Computed values

Calculations on Be on Ga's site next to S on As's site in zinc-blende GaAs (F-43m) (charge 0, C3v symmetry) with HSE06 at r²SCAN's lattice yield a bond length Be-S (at the defect, 64-site cell, one k-point) of 2.288 Å.